Simulation summary

[r²SCAN] Pt5AgZn6 in Cmmm, (010) surface, 12.0 Å film: near-Fermi-level density of states (DOS, window half-width ≈ 0.2 eV) = 0.329 states/eV per atom
[HSE] Nb₈Pd(001) in Fmmm, orthorhombic, 20.6 Å slab: near-Fermi-level density of states (DOS, window half-width ≈ 0.2 eV) = 0.825 states/eV per atom